Relaxed structures from a DFT study of the reaction O-H* + Ti(OiPr)4 → O-Ti(OiPr)3* + iPrOH (first ligand exchange) on hydroxylated monoclinic HfO2(-111), with 2.3 terminal OH, 2.3 bridging OH and 2.3 H2O per nm²

They can include metastable forms and reference structures, such as a clean host or a free molecule. Learned potentials proposed many of the starting structures, and made any amorphous part.

A slab (C12H52Hf36O88Ti), relaxed in r2SCAN+rVV10 with the first 54 atoms held:
189
Lattice="11.8704 0 0 -4.9449 11.0328 0 0 0 30" pbc="T T F"
H 5.781 0.335 6.001
H 0.175 4.016 6.002
H 6.436 7.677 6
H 2.74 1.61 6.149
H 3.403 8.965 6.148
O 3.085 2.509 6.249
H 2.27 3.106 6.204
H 9.008 5.277 6.155
H 8.532 6.772 6.205
O 3.746 9.864 6.249
H 2.931 10.46 6.204
O -2.521 6.178 6.25
O 6.57 0.337 6.549
O 7.226 7.679 6.548
O 0.965 4.016 6.55
H 7.351 2.435 6.778
H 1.745 6.111 6.779
H -3.86 9.795 6.774
O 7.866 3.129 7.224
O 2.26 6.805 7.224
O -3.345 10.486 7.223
O 10.631 0.476 7.784
O 5.025 4.154 7.785
O -0.58 7.831 7.784
O 4.208 0.469 7.934
O -1.397 4.146 7.936
O 4.867 7.824 7.936
Hf 9.511 2.274 8.338
Hf 3.906 5.952 8.338
Hf -1.699 9.63 8.337
Hf 3.778 2.548 8.42
Hf -1.828 6.225 8.42
Hf 4.438 9.903 8.42
O 8.237 0.675 8.486
O 2.632 4.353 8.487
O -2.974 8.031 8.483
Hf 6.253 0.118 8.598
O 1.75 1.951 8.561
Hf 0.649 3.796 8.598
O 8.016 5.628 8.565
Hf 6.913 7.473 8.598
O 2.41 9.307 8.561
Hf 0.501 0.396 8.899
Hf 6.766 4.074 8.9
Hf 1.161 7.751 8.899
O 5.815 2.093 9.198
O 0.21 5.771 9.199
O 6.476 9.449 9.198
O -0.583 2.231 9.48
O 5.682 5.909 9.48
O 0.077 9.586 9.479
O 8.479 3.11 9.806
O 2.873 6.789 9.806
O -2.731 10.466 9.805
O 4.405 10.205 10.446
O 3.742 2.862 10.464
O -1.855 6.545 10.459
O 6.62 0.161 10.835
O 1.026 3.863 10.842
O 7.274 7.514 10.846
O 0.204 0.297 11.02
O 6.466 3.983 11.025
O 0.865 7.636 11.027
Hf 5.456 2.001 11.362
Hf -0.14 5.672 11.356
Hf 6.127 9.346 11.35
O -1.411 4.094 11.524
O 4.201 0.412 11.573
Hf -0.265 2.307 11.603
O 4.864 7.765 11.612
Hf 0.394 9.644 11.608
Hf 5.989 5.983 11.675
O 9.662 1.693 11.848
Hf 8.507 3.512 11.799
O 4.034 5.363 11.827
Hf 2.915 7.154 11.822
O -1.555 9.025 11.833
Hf -2.7 10.841 11.801
Hf 8.398 0.112 12.008
Hf -2.825 7.449 12.038
Hf 2.795 3.78 12.057
O 1.778 1.817 12.372
O 8.014 5.505 12.392
O 2.448 9.146 12.379
O 7.238 1.959 12.55
O 1.627 5.627 12.627
O -3.978 9.289 12.558
O 5.155 10.24 12.915
O 4.518 2.922 12.955
O -1.128 6.501 12.958
O -0.181 2.836 13.584
O 0.435 10.049 13.596
O 5.97 6.295 13.723
O 8.838 3.581 13.911
O -2.355 10.892 13.905
O 3.293 7.199 14.033
O 8.048 0.032 14.123
O 2.47 3.72 14.207
O -3.18 7.38 14.189
Hf 1.487 1.718 14.476
Hf 7.736 5.386 14.526
Hf 2.147 9.085 14.475
O 0.199 0.185 14.586
Hf 7.602 1.98 14.747
O 0.851 7.538 14.656
Hf 1.995 5.695 14.809
Hf -3.6 9.37 14.773
O 5.625 1.384 14.854
O 6.518 3.792 14.932
Hf 5.137 10.649 14.919
Hf 4.483 3.175 15.022
Hf -1.136 6.932 14.964
O 6.301 8.818 15.046
Hf -1.253 3.545 15.079
Hf -0.61 10.854 15.076
O 0.106 5.14 15.207
Hf 5.015 7.27 15.314
O 9.658 1.694 15.393
O -1.559 8.96 15.431
O 3.213 1.594 15.568
O -2.352 5.303 15.603
O 3.876 9.109 15.582
O 3.917 5.173 15.819
O 0.37 2.557 16.145
O 6.784 6.316 16.171
O 1.054 9.985 16.176
H 1.585 10.716 16.563
H 0.97 3.114 16.686
O 7.364 1.427 16.769
O -3.664 9.956 16.761
H 11.116 0.936 16.932
O 1.966 6.537 16.865
H 2.272 7.451 16.946
H 6.61 5.833 16.986
O 5.936 11.03 17.035
H 6.043 2.266 17.113
O 5.159 2.735 17.084
H 6.845 10.572 17.097
H 0.41 6.808 17.178
O -0.531 7.159 17.152
H -0.431 8.122 17.192
H 8.18 1.407 17.278
O 4.531 7.151 17.397
H -3.043 9.573 17.383
H 5.777 8.762 17.463
H 5.173 3.522 17.692
O 2.322 3.933 17.776
Ti 3.442 5.478 17.915
H 3.414 9.49 17.92
H 2.107 1.225 17.988
C 5.139 8.216 18.162
H 3.65 1.765 18.647
H 0.04 2.333 18.562
O 4.953 4.678 18.711
C 4.097 9.173 18.708
C 2.576 1.749 18.824
H 7.353 3.62 18.767
H 6.83 7.053 18.844
C 2.012 3.157 18.945
H 0.03 4.052 18.988
H 4.594 10.064 19.098
C 0.504 3.094 19.189
C 6.034 7.673 19.257
O 2.754 6.155 19.442
H 0.041 6.11 19.452
H 3.537 8.71 19.515
H 1.713 7.898 19.624
H 2.365 1.194 19.744
C 7.02 4.016 19.73
H 5.171 2.941 19.756
H 2.472 3.655 19.808
C 5.502 3.988 19.83
H 7.39 5.038 19.833
H 6.496 8.508 19.79
H 5.456 7.081 19.965
H 0.313 2.827 20.231
C 1.882 6.971 20.192
C 0.538 6.297 20.402
H 7.462 3.407 20.52
H 0.667 5.352 20.932
H -0.107 6.944 21.001
C 5.007 4.54 21.154
H 3.918 4.565 21.184
H 5.376 5.552 21.326
H 3.529 7.732 21.388
C 2.534 7.309 21.526
H 5.365 3.904 21.966
H 2.629 6.407 22.133
H 1.923 8.03 22.074

A slab (C12H52Hf36O88Ti), relaxed in r2SCAN+rVV10 with the first 54 atoms held:
189
Lattice="11.8704 0 0 -4.9449 11.0328 0 0 0 30" pbc="T T F"
H 5.781 0.335 6.001
H 0.175 4.016 6.002
H 6.436 7.677 6
H 2.74 1.61 6.149
H 3.403 8.965 6.148
O 3.085 2.509 6.249
H 2.27 3.106 6.204
H 9.008 5.277 6.155
H 8.532 6.772 6.205
O 3.746 9.864 6.249
H 2.931 10.46 6.204
O -2.521 6.178 6.25
O 6.57 0.337 6.549
O 7.226 7.679 6.548
O 0.965 4.016 6.55
H 7.351 2.435 6.778
H 1.745 6.111 6.779
H -3.86 9.795 6.774
O 7.866 3.129 7.224
O 2.26 6.805 7.224
O -3.345 10.486 7.223
O 10.631 0.476 7.784
O 5.025 4.154 7.785
O -0.58 7.831 7.784
O 4.208 0.469 7.934
O -1.397 4.146 7.936
O 4.867 7.824 7.936
Hf 9.511 2.274 8.338
Hf 3.906 5.952 8.338
Hf -1.699 9.63 8.337
Hf 3.778 2.548 8.42
Hf -1.828 6.225 8.42
Hf 4.438 9.903 8.42
O 8.237 0.675 8.486
O 2.632 4.353 8.487
O -2.974 8.031 8.483
Hf 6.253 0.118 8.598
O 1.75 1.951 8.561
Hf 0.649 3.796 8.598
O 8.016 5.628 8.565
Hf 6.913 7.473 8.598
O 2.41 9.307 8.561
Hf 0.501 0.396 8.899
Hf 6.766 4.074 8.9
Hf 1.161 7.751 8.899
O 5.815 2.093 9.198
O 0.21 5.771 9.199
O 6.476 9.449 9.198
O -0.583 2.231 9.48
O 5.682 5.909 9.48
O 0.077 9.586 9.479
O 8.479 3.11 9.806
O 2.873 6.789 9.806
O -2.731 10.466 9.805
O 4.405 10.206 10.446
O 3.742 2.862 10.464
O -1.855 6.544 10.459
O 6.62 0.162 10.835
O 1.026 3.863 10.843
O 7.274 7.514 10.846
O 0.204 0.297 11.02
O 6.466 3.983 11.025
O 0.865 7.636 11.028
Hf 5.456 2.001 11.362
Hf -0.14 5.672 11.356
Hf 6.127 9.346 11.35
O -1.412 4.094 11.523
O 4.2 0.412 11.572
Hf -0.265 2.308 11.603
O 4.864 7.765 11.612
Hf 0.394 9.644 11.608
Hf 5.99 5.983 11.675
O 9.662 1.693 11.849
Hf 8.507 3.512 11.798
O 4.034 5.363 11.827
Hf 2.915 7.155 11.822
O -1.555 9.025 11.834
Hf -2.7 10.841 11.801
Hf 8.399 0.111 12.008
Hf -2.825 7.449 12.038
Hf 2.795 3.781 12.057
O 1.778 1.817 12.373
O 8.014 5.506 12.391
O 2.448 9.147 12.378
O 7.238 1.959 12.55
O 1.627 5.627 12.627
O -3.978 9.289 12.558
O 5.155 10.239 12.915
O 4.517 2.921 12.956
O -1.129 6.499 12.959
O -0.18 2.838 13.583
O 0.435 10.05 13.597
O 5.971 6.297 13.723
O 8.838 3.582 13.911
O -2.355 10.893 13.905
O 3.293 7.201 14.032
O 8.048 0.032 14.124
O 2.471 3.72 14.208
O -3.18 7.38 14.189
Hf 1.487 1.718 14.475
Hf 7.737 5.386 14.525
Hf 2.147 9.086 14.475
O 0.199 0.186 14.587
Hf 7.602 1.981 14.747
O 0.85 7.539 14.654
Hf 1.995 5.695 14.808
Hf -3.6 9.369 14.771
O 5.626 1.385 14.856
O 6.518 3.792 14.932
Hf 5.137 10.649 14.92
Hf 4.482 3.176 15.022
Hf -1.136 6.932 14.963
O 6.302 8.817 15.046
Hf -1.253 3.545 15.079
Hf -0.61 10.855 15.075
O 0.106 5.141 15.209
Hf 5.016 7.27 15.314
O 9.658 1.694 15.394
O -1.559 8.961 15.431
O 3.214 1.594 15.568
O -2.352 5.303 15.604
O 3.876 9.108 15.584
O 3.918 5.176 15.818
O 0.37 2.556 16.145
O 6.784 6.317 16.172
O 1.054 9.985 16.176
H 1.585 10.714 16.563
H 0.971 3.116 16.683
O 7.365 1.43 16.769
O -3.667 9.951 16.761
H 11.118 0.933 16.932
O 1.968 6.541 16.862
H 2.274 7.455 16.943
H 6.609 5.833 16.986
O 5.936 11.027 17.033
H 6.043 2.269 17.112
O 5.159 2.737 17.084
O -0.529 7.163 17.15
H 6.845 10.568 17.095
H 0.413 6.814 17.175
H -0.431 8.127 17.186
H 8.18 1.413 17.279
O 4.534 7.151 17.398
H -3.044 9.57 17.382
H 5.799 8.747 17.469
H 5.174 3.525 17.691
O 2.326 3.934 17.764
Ti 3.442 5.48 17.912
H 3.451 9.512 17.915
H 2.069 1.224 17.986
C 5.152 8.209 18.166
H 3.629 1.752 18.614
H 0.027 2.364 18.568
O 4.95 4.68 18.714
C 4.119 9.177 18.709
C 2.558 1.747 18.81
H 7.331 3.575 18.773
C 2.012 3.162 18.935
H 6.826 7.024 18.855
H 0.046 4.087 18.977
H 4.623 10.055 19.115
C 0.506 3.123 19.188
C 6.036 7.655 19.264
H 0.028 6.142 19.441
O 2.745 6.155 19.438
H 3.541 8.713 19.503
H 1.723 7.911 19.604
H 2.358 1.2 19.736
C 7.004 3.977 19.734
H 5.134 2.937 19.759
H 2.486 3.653 19.795
C 5.486 3.978 19.834
H 7.393 4.992 19.837
H 6.507 8.484 19.798
H 5.447 7.071 19.969
H 0.312 2.871 20.233
C 1.88 6.986 20.179
C 0.526 6.331 20.39
H 7.436 3.36 20.525
H 0.641 5.389 20.93
H -0.111 6.992 20.981
C 5 4.54 21.157
H 3.913 4.596 21.181
H 5.397 5.54 21.334
H 3.533 7.732 21.375
C 2.531 7.326 21.513
H 5.336 3.891 21.968
H 2.609 6.427 22.128
H 1.929 8.06 22.052

A slab (C12H52Hf36O88Ti), relaxed in r2SCAN+rVV10 with the first 54 atoms held:
189
Lattice="11.8704 0 0 -4.9449 11.0328 0 0 0 30" pbc="T T F"
H 5.781 0.335 6.001
H 0.175 4.016 6.002
H 6.436 7.677 6
H 2.74 1.61 6.149
H 3.403 8.965 6.148
O 3.085 2.509 6.249
H 2.27 3.106 6.204
H 9.008 5.277 6.155
H 8.532 6.772 6.205
O 3.746 9.864 6.249
H 2.931 10.46 6.204
O -2.521 6.178 6.25
O 6.57 0.337 6.549
O 7.226 7.679 6.548
O 0.965 4.016 6.55
H 7.351 2.435 6.778
H 1.745 6.111 6.779
H -3.86 9.795 6.774
O 7.866 3.129 7.224
O 2.26 6.805 7.224
O -3.345 10.486 7.223
O 10.631 0.476 7.784
O 5.025 4.154 7.785
O -0.58 7.831 7.784
O 4.208 0.469 7.934
O -1.397 4.146 7.936
O 4.867 7.824 7.936
Hf 9.511 2.274 8.338
Hf 3.906 5.952 8.338
Hf -1.699 9.63 8.337
Hf 3.778 2.548 8.42
Hf -1.828 6.225 8.42
Hf 4.438 9.903 8.42
O 8.237 0.675 8.486
O 2.632 4.353 8.487
O -2.974 8.031 8.483
Hf 6.253 0.118 8.598
O 1.75 1.951 8.561
Hf 0.649 3.796 8.598
O 8.016 5.628 8.565
Hf 6.913 7.473 8.598
O 2.41 9.307 8.561
Hf 0.501 0.396 8.899
Hf 6.766 4.074 8.9
Hf 1.161 7.751 8.899
O 5.815 2.093 9.198
O 0.21 5.771 9.199
O 6.476 9.449 9.198
O -0.583 2.231 9.48
O 5.682 5.909 9.48
O 0.077 9.586 9.479
O 8.479 3.11 9.806
O 2.873 6.789 9.806
O -2.731 10.466 9.805
O 4.406 10.202 10.445
O 3.741 2.863 10.466
O -1.857 6.541 10.462
O 6.619 0.161 10.836
O 1.026 3.863 10.843
O 7.275 7.514 10.846
O 0.205 0.296 11.02
O 6.467 3.984 11.024
O 0.864 7.634 11.027
Hf 6.129 9.344 11.35
Hf 5.453 2.002 11.363
Hf -0.139 5.672 11.358
O -1.41 4.095 11.53
O 4.201 0.412 11.579
Hf -0.265 2.307 11.602
O 4.864 7.765 11.613
Hf 0.393 9.642 11.606
Hf 5.99 5.983 11.676
O 9.661 1.694 11.846
Hf 8.506 3.516 11.797
O 4.034 5.362 11.825
Hf 2.915 7.151 11.824
O -1.558 9.024 11.826
Hf -2.701 10.837 11.801
Hf 8.399 0.111 12.002
Hf -2.825 7.446 12.044
Hf 2.794 3.783 12.061
O 1.781 1.816 12.372
O 8.014 5.506 12.395
O 2.445 9.143 12.377
O 7.237 1.964 12.546
O 1.627 5.625 12.63
O -3.978 9.285 12.562
O 5.159 10.239 12.912
O 4.519 2.93 12.959
O -1.119 6.511 12.966
O -0.181 2.829 13.581
O 0.422 10.021 13.597
O 5.974 6.299 13.72
O 8.828 3.584 13.909
O -2.355 10.888 13.903
O 3.286 7.195 14.034
O 8.046 0.033 14.106
O 2.468 3.714 14.217
O -3.183 7.375 14.197
Hf 1.488 1.711 14.47
Hf 7.726 5.389 14.536
Hf 2.143 9.082 14.475
O 0.197 0.185 14.577
Hf 7.597 1.972 14.735
O 0.867 7.523 14.72
O 5.619 1.374 14.823
Hf 2.004 5.686 14.825
Hf -3.599 9.368 14.778
Hf 5.139 10.659 14.912
Hf 4.486 3.165 15.026
O 6.522 3.784 14.968
Hf -1.134 6.924 14.974
Hf -1.264 3.544 15.067
O 6.309 8.824 15.074
Hf -0.612 10.845 15.076
O 0.104 5.124 15.201
Hf 5.014 7.277 15.316
O 9.651 1.697 15.389
O -1.558 8.949 15.432
O 3.209 1.589 15.568
O -2.355 5.3 15.608
O 3.878 9.121 15.55
O 3.959 5.181 15.785
O 0.355 2.549 16.145
O 6.768 6.309 16.186
O 1.05 9.99 16.168
H 1.589 10.729 16.54
O 7.355 1.327 16.729
H 0.941 3.109 16.683
O -3.631 10.017 16.75
H 11.128 0.961 16.949
H 6.503 5.774 16.946
O 1.96 6.375 16.938
O 10.89 0.021 17.036
H 2.252 7.293 17.029
H 6.017 2.143 17.082
O 5.147 2.635 17.093
H 6.855 10.598 17.095
H 0.365 6.721 17.234
O -0.541 7.139 17.175
H -0.373 8.093 17.207
H 8.159 1.323 17.257
O 4.483 7.204 17.383
H 5.37 9.027 17.421
H -3.028 9.6 17.37
H 5.254 3.418 17.699
H 2.85 9.23 17.81
H 2.578 1.781 17.883
O 2.582 3.805 17.894
Ti 3.557 5.4 17.907
H 7.703 3.884 18.01
C 4.831 8.396 18.12
H 0.221 2.82 18.512
O 5.238 4.761 18.485
C 2.404 2.579 18.615
C 3.611 9.172 18.587
H 3.917 10.196 18.817
H 6.731 7.747 18.908
C 7.381 3.801 19.052
C 0.989 2.436 19.18
H 6.99 2.794 19.216
H 0.452 5.297 19.244
H 6.8 5.837 19.23
H 0.781 1.377 19.349
C 5.775 8.125 19.273
H 4.419 2.375 19.405
C 6.339 4.858 19.385
O 2.96 6.084 19.477
H 1.539 7.546 19.528
H 3.184 8.738 19.488
H 8.258 3.937 19.689
C 3.394 2.433 19.759
H 5.968 9.067 19.795
H 5.342 7.42 19.983
H 0.896 2.955 20.134
C 1.858 6.679 20.126
C 0.689 5.717 20.221
H 3.169 1.518 20.313
H 3.297 3.28 20.442
H -0.193 6.237 20.6
C 5.872 4.765 20.828
H 0.93 4.901 20.904
H 5.024 5.428 20.998
H 5.566 3.746 21.07
H 3.145 7.838 21.434
H 6.683 5.05 21.501
C 2.298 7.153 21.503
H 1.479 7.662 22.014
H 2.602 6.294 22.106

A slab (C12H52Hf36O88Ti), relaxed in r2SCAN+rVV10 with the first 54 atoms held:
189
Lattice="11.8704 0 0 -4.9449 11.0328 0 0 0 30" pbc="T T F"
H 5.781 0.335 6.001
H 0.175 4.016 6.002
H 6.436 7.677 6
H 2.74 1.61 6.149
H 3.403 8.965 6.148
O 3.085 2.509 6.249
H 2.27 3.106 6.204
H 9.008 5.277 6.155
O -2.521 6.178 6.25
H 8.532 6.772 6.204
O 3.746 9.864 6.249
H 2.93 10.46 6.204
O 6.57 0.337 6.549
O 7.226 7.679 6.548
O 0.964 4.016 6.55
H 7.351 2.435 6.778
H 1.745 6.111 6.779
H -3.86 9.795 6.774
O 7.866 3.129 7.224
O 2.26 6.805 7.224
O -3.345 10.486 7.223
O 10.631 0.476 7.784
O 5.026 4.154 7.785
O -0.58 7.831 7.784
O 4.208 0.469 7.934
O -1.398 4.146 7.936
O 4.867 7.824 7.936
Hf 9.511 2.274 8.338
Hf 3.906 5.952 8.338
Hf -1.699 9.63 8.337
Hf 3.778 2.548 8.42
Hf -1.828 6.225 8.42
Hf 4.438 9.903 8.42
O 8.237 0.675 8.486
O 2.632 4.353 8.487
O -2.974 8.031 8.483
Hf 6.253 0.118 8.598
O 1.75 1.951 8.561
Hf 0.649 3.796 8.598
O 8.016 5.628 8.565
Hf 6.913 7.473 8.598
O 2.41 9.307 8.561
Hf 0.501 0.396 8.9
Hf 6.766 4.074 8.9
Hf 1.161 7.751 8.899
O 5.815 2.093 9.198
O 0.21 5.771 9.199
O 6.476 9.449 9.198
O -0.583 2.231 9.48
O 5.682 5.909 9.48
O 0.077 9.586 9.479
O 8.479 3.11 9.806
O 2.873 6.789 9.806
O -2.731 10.466 9.805
O 3.738 2.846 10.46
O -1.872 6.512 10.457
O 4.394 10.183 10.457
O 6.617 0.162 10.837
O 1.012 3.84 10.839
O 7.272 7.509 10.849
O 0.202 0.288 11.017
O 6.471 3.98 11.028
O 0.863 7.643 11.019
Hf 5.462 1.998 11.362
Hf -0.14 5.669 11.352
Hf 6.122 9.345 11.353
O 4.206 0.414 11.602
Hf -0.269 2.291 11.613
O -1.398 4.094 11.615
O 4.872 7.765 11.643
Hf 0.393 9.642 11.607
Hf 5.993 5.976 11.688
O 9.64 1.686 11.794
Hf 8.505 3.489 11.805
O 4.041 5.359 11.823
Hf 2.913 7.158 11.817
O -1.57 9.034 11.794
Hf -2.699 10.839 11.801
Hf 8.39 0.109 12.024
Hf 2.792 3.771 12.037
Hf -2.82 7.453 12.029
O 1.767 1.799 12.381
O 8.031 5.48 12.414
O 2.432 9.151 12.384
O 7.23 1.951 12.567
O 1.635 5.616 12.57
O -3.983 9.287 12.571
O 4.525 2.936 12.943
O -1.084 6.617 12.924
O 5.192 10.305 12.923
O -0.269 2.612 13.626
O 0.397 9.976 13.615
O 6.009 6.278 13.737
O 8.817 3.54 13.946
O -2.382 10.877 13.917
O 3.244 7.22 13.987
O 8.03 0.01 14.137
O 2.41 3.646 14.166
O -3.174 7.345 14.172
Hf 1.478 1.687 14.505
Hf 7.734 5.36 14.528
Hf 2.127 9.059 14.496
Hf 7.586 1.947 14.8
Hf 1.997 5.614 14.771
O 0.906 7.479 14.849
Hf -3.627 9.303 14.767
O 0.252 0.117 14.879
O 5.607 1.388 14.865
O -0.003 5.078 14.863
Hf -1.124 6.899 14.941
O 6.251 8.75 14.919
Hf 5.134 10.594 14.937
Hf 4.468 3.212 14.991
O 6.522 3.8 14.994
Hf -1.275 3.496 15.092
Hf -0.623 10.847 15.082
Hf 4.929 7.215 15.281
O 4.017 5.227 15.447
O 9.634 1.612 15.469
O -1.585 8.971 15.473
O 3.203 1.592 15.601
O -2.364 5.321 15.609
O 3.863 9.069 15.575
O 0.388 2.646 16.184
O 1.034 9.992 16.184
O 6.806 6.419 16.339
H 7.339 7.256 16.472
H 0.907 3.368 16.59
H 1.556 10.713 16.596
O 7.272 1.484 16.824
O 1.629 5.257 16.805
O -3.927 8.852 16.818
H 11.287 0.478 17.144
O 5.022 2.898 17.145
O -0.342 6.977 17.132
H 0.069 7.856 17.129
O 5.883 10.657 17.15
H 5.872 2.378 17.172
H 0.427 6.322 17.154
H 6.604 9.978 17.217
H 8.08 1.459 17.346
H 2.44 5.262 17.323
H 2.674 7.623 17.314
H -3.085 8.836 17.284
O 4.672 7.195 17.455
H 8.816 3.673 17.564
H 5.15 3.688 17.721
H 3.737 9.783 17.765
H -2.216 6.041 17.856
H -1.342 3.824 18.066
C 3.449 7.663 18.09
C 9.487 3.982 18.369
Ti 6.228 6.285 18.409
C 3.561 9.095 18.582
C 9.269 5.455 18.688
O 7.892 5.743 18.795
O 5.317 4.788 18.964
H 3.071 5.71 19.022
H 2.625 9.367 19.078
H 6.746 2.555 19.227
H 9.297 3.343 19.233
C 3.009 6.774 19.245
H 4.377 9.177 19.3
H 1.975 7.017 19.498
H -3.408 8.761 19.493
O 6.121 7.513 19.726
H 4.419 3.239 19.901
H -0.815 5.645 19.869
H 7.2 9.919 19.935
C -1.881 5.864 19.962
C 5.276 3.899 20.088
H -1.994 6.933 20.145
H 3.634 6.966 20.117
C 6.539 3.064 20.169
C -4.05 9.1 20.306
H 7.39 3.7 20.415
H -2.278 5.316 20.821
C 6.939 7.962 20.791
H 6.431 2.308 20.949
H 7.576 7.125 21.112
H -3.42 9.472 21.117
H 4.124 5.244 21.34
C 5.046 4.667 21.376
H 5.88 5.348 21.557
H 5.415 9.231 21.632
C 6.042 8.391 21.94
H 4.986 3.968 22.213
H 5.391 7.573 22.252
H 6.643 8.702 22.797

A slab (C9H44Hf36O87Ti), relaxed in r2SCAN+rVV10 with the first 54 atoms held:
177
Lattice="11.8704 0 0 -4.9449 11.0328 0 0 0 30" pbc="T T F"
H 5.781 0.335 6.001
H 0.175 4.016 6.002
H 6.436 7.677 6
H 2.74 1.61 6.149
H 3.403 8.965 6.148
O 3.085 2.509 6.249
H 2.27 3.106 6.204
H 9.008 5.277 6.155
H 8.532 6.772 6.204
O 3.746 9.864 6.249
H 2.931 10.46 6.204
O -2.521 6.178 6.25
O 6.57 0.337 6.549
O 7.226 7.679 6.548
O 0.965 4.016 6.55
H 7.351 2.435 6.778
H 1.745 6.111 6.779
H -3.86 9.795 6.774
O 7.866 3.129 7.224
O 2.26 6.805 7.224
O -3.345 10.486 7.223
O 10.631 0.476 7.784
O 5.025 4.154 7.785
O -0.58 7.831 7.784
O 4.208 0.469 7.934
O -1.397 4.146 7.936
O 4.867 7.824 7.936
Hf 9.511 2.274 8.338
Hf 3.906 5.952 8.338
Hf -1.699 9.63 8.337
Hf 3.778 2.548 8.42
Hf -1.828 6.225 8.42
Hf 4.438 9.903 8.42
O 8.237 0.675 8.486
O 2.632 4.353 8.487
O -2.974 8.031 8.483
Hf 6.253 0.118 8.598
O 1.75 1.951 8.561
Hf 0.649 3.796 8.598
O 8.016 5.628 8.565
Hf 6.913 7.473 8.598
O 2.41 9.307 8.561
Hf 0.501 0.396 8.899
Hf 6.766 4.074 8.9
Hf 1.161 7.751 8.899
O 5.815 2.093 9.198
O 0.21 5.771 9.199
O 6.476 9.449 9.198
O -0.583 2.231 9.48
O 5.682 5.909 9.48
O 0.077 9.586 9.479
O 8.479 3.11 9.806
O 2.873 6.789 9.806
O -2.731 10.466 9.805
O 3.734 2.851 10.455
O -1.865 6.532 10.459
O 4.4 10.191 10.456
O 6.621 0.146 10.836
O 1.017 3.842 10.841
O 7.271 7.52 10.844
O 0.209 0.294 11.022
O 6.467 3.977 11.024
O 0.867 7.644 11.022
Hf 5.462 1.993 11.352
Hf -0.144 5.675 11.363
Hf 6.126 9.345 11.356
O 4.208 0.408 11.597
Hf -0.262 2.295 11.612
O -1.398 4.094 11.596
O 4.863 7.769 11.631
Hf 0.395 9.641 11.612
Hf 5.994 5.98 11.662
O 9.651 1.682 11.806
Hf 8.507 3.488 11.796
O 4.04 5.357 11.822
Hf 2.908 7.148 11.821
O -1.566 9.04 11.803
Hf -2.699 10.839 11.808
Hf 8.395 0.104 12.023
Hf 2.792 3.775 12.041
Hf -2.821 7.463 12.035
O 1.78 1.808 12.4
O 8.039 5.492 12.378
O 2.439 9.137 12.41
O 7.237 1.94 12.542
O 1.627 5.619 12.587
O -3.98 9.292 12.576
O 4.505 2.903 12.921
O -1.098 6.616 12.938
O 5.185 10.282 12.932
O -0.232 2.656 13.62
O 0.403 9.977 13.626
O 6.003 6.314 13.686
O 8.851 3.541 13.915
O -2.369 10.885 13.935
O 3.244 7.178 14.025
O 8.033 0.024 14.142
O 2.469 3.695 14.21
O -3.181 7.358 14.199
Hf 1.486 1.702 14.516
Hf 7.74 5.359 14.479
Hf 2.126 9.062 14.517
O 0.243 0.154 14.81
Hf 7.596 1.963 14.778
O 6.512 3.779 14.775
Hf 1.965 5.634 14.841
Hf -3.603 9.328 14.814
O 5.615 1.379 14.873
O -0.004 5.097 14.852
O 0.894 7.492 14.891
Hf 5.138 10.634 14.943
Hf 4.495 3.166 14.97
Hf -1.147 6.904 14.971
O 6.283 8.784 14.986
Hf -1.274 3.511 15.077
Hf -0.614 10.841 15.099
Hf 4.969 7.284 15.225
O 9.646 1.639 15.457
O -1.567 8.965 15.485
O 3.217 1.59 15.635
O 9.485 5.295 15.624
O 3.872 9.098 15.574
O 4.111 5.211 15.652
O 0.38 2.662 16.193
O 6.661 6.15 16.188
O 1.057 10.026 16.192
H 0.885 3.383 16.616
H 1.571 10.748 16.601
O 7.296 1.667 16.82
O 1.567 5.333 16.837
H 7.142 6.733 16.791
O -3.881 9.268 16.877
O 5.143 3.28 17.031
O 5.857 10.741 17.131
H 11.132 0.618 17.173
H 5.943 2.721 17.197
H 0.323 6.244 17.171
O -0.493 6.858 17.16
H 6.686 10.161 17.188
H 8.112 1.647 17.328
O 4.561 7.098 17.335
H -0.139 7.744 17.316
H -3.079 9.288 17.406
Ti 4.982 5.146 17.549
H 2.279 5.313 17.504
H 8.078 4.495 17.71
H 2.149 8.126 17.729
H 4.416 9.062 17.862
C 4.214 8.097 18.325
H 2.871 2.923 18.502
H 8.351 6.856 18.463
O 3.55 4.845 18.639
C 2.734 8.014 18.644
C 7.76 4.78 18.723
O 6.373 5.068 18.689
H -2.268 5.822 19.137
C 8.53 6.02 19.145
H 2.485 7.065 19.12
H 1.019 4.437 19.238
C 3.044 3.674 19.287
H 6.147 8.014 19.279
H 2.458 8.829 19.319
H 7.423 2.741 19.351
C 5.092 7.947 19.552
H 9.057 3.348 19.683
C 7.996 3.613 19.668
H 4.985 2.862 19.762
C 1.729 4.029 19.959
H 4.922 6.99 20.049
H 8.225 6.327 20.148
C 4.064 3.139 20.273
H 4.868 8.75 20.257
H 1.287 3.141 20.415
H 7.691 3.88 20.682
H 1.896 4.772 20.743
H 3.667 2.257 20.781
H 4.299 3.898 21.022
